Computed values

vdW-DF2 run on O3 adsorbed on bare WC(0001), ending in W, coverage 1.14 per nm², reacted: split into 3 × O (on W), 2 O-O bonds opened finished: shortest O_ads–W_surf bond distance = 2.08 Å